With rev-vdW-DF2, we obtain for the band of the Si-O stretch of O bonded to Mo and Si (mixed with the Mo-O stretch of O bonded to Mo and Si; one mode per cell) at the reacting site after the step O-MoOCl3* + NH3 → O-MoOCl2(NH2)* + HCl (earlier: MoOCl4 binds at O-H and loses Cl as HCl) on OH-terminated α-cristobalite SiO₂(101) with 4.9 single Si-OH groups per nm² (1.6 nm² cell) (remark: such values missed their lab check in r2SCAN+rVV10; the product may have lower forms) a harmonic wavenumber of 988 cm-1.
Calculations on the band of the rock of NH2 bonded to Si (one mode per cell) at the reacting site after the step N-H* + N-HfCl3* → (N)2HfCl2* + HCl (earlier: HfCl4 binds at N-H and loses Cl as HCl) on (0001)-oriented β-Si₃N₄ with 6.0 NH₂ and 6.0 NH surface species per nm² (1.5 nm² cell) with r²SCAN+rVV10 (remark: such values missed their lab check in r2SCAN+rVV10; the product may have lower forms) yield a harmonic wavenumber of 844 cm-1 and a harmonic wavenumber with D in place of H of 695 cm-1.
With GGA-PBEsol, we obtain for the band of the rock of CH3 bonded to Si (mixed with the antisymmetric Si-C stretch of CH3 bonded to Si; the 2nd highest in wavenumber of 3 such; 2 modes per cell) at the reacting site after the step N-H* + SiMe3(NMe2) → N-SiMe3* + HNMe2 on (2×1)-reconstructed Si(100) surface with each dimer capped by one NH₂ and one H and all NH₂ on the same side of the row (1.2 nm² cell) (remark: the product may have lower forms) a harmonic wavenumber (intensity-weighted mean) of 733 cm-1.